{"formula": "Zr8PdPt7Sn2Ge2Si4", "sg": "Cm, #8", "xc": "HSE06 hybrid DFT", "calculated E_gap [eV]": 1.40}
{"formula": "KEuSiS4", "sg": "P21/m, #11", "case": "Sb incorporated on the Si sublattice (Sb_{Si}), 1 in every 4 substituted", "xc": "DFT (PBEsol)", "density of states within about 0.4 eV of the Fermi energy [states/eV per atom]": 1.157, "spin polarisation in the vicinity of the Fermi level [%]": 91.19, "net spin magnetisation per cell [Bohr magnetons]": 25.01, "maximum local spin moment [Bohr magnetons]": 6.463}